Calculated properties

* SrNi<sub>5</sub>P<sub>2</sub> (No. 71): r2SCAN meta-GGA (remark: the magnetic order is undecided) maximum magnetic moment on an individual atom 0.13 Bohr magnetons, magnetization 0.05 T, magnitude of the spin polarisation P at the Fermi energy 13 %, energy by which FM order is favored over the best competing order 0.0 meV per magnetic atom
* Sc<sub>6</sub>FeAl<sub>2</sub> (No. 225): r2SCAN meta-GGA maximum magnetic moment on an individual atom 0.27 Bohr magnetons, magnetization 0.06 T, magnitude of the spin polarisation P at the Fermi energy 17 %
* GdIr<sub>2</sub>Ga<sub>2</sub> (No. 129): r2SCAN meta-GGA (remark: the magnetic order is undecided) maximum magnetic moment on an individual atom 7.07 Bohr magnetons, magnetization 0.92 T, magnitude of the spin polarisation P at the Fermi energy 0.00 %, energy by which FM order is favored over the best competing order 0.0 meV per magnetic atom
* 1T-lithium titanium disulfide (No. 164): r2SCAN meta-GGA (remark: the magnetic order is undecided) maximum magnetic moment on an individual atom 0.67 Bohr magnetons, magnetization 0.16 T, magnitude of the spin polarisation P at the Fermi energy 37 %, energy by which FM order is favored over the best competing order 2 meV per magnetic atom